DFT results

Compound & Symmetry & Functional & Cell volume per atom [A^3/atom] \\
\hline
trigonal PtCoSi & P3m1 & DFT-PBE & 13.4 \\
trigonal Mg₃Zn₃S₅Te & P3m1 & PET-OMAD-S (machine-learned potential) & 22.3 \\